First-principles data

Calculations on α-Sm with AM05 (remark: 4f moments left out) yield a spin moment per Sm atom of 0.00 μB. Experimentally, it has an ordered moment of 0.1 μB (rhombohedral, for Sm).